With GW (G0W0@PBEsol), we obtain for SiC7 (space group P-43m, No. 215) a theoretical minimum direct band gap of 3.960 eV.